rhombohedral Ac₃BiTe₆ in R3̄c, #167 by HSE06 -> calculated bandgap energy 1.40 eV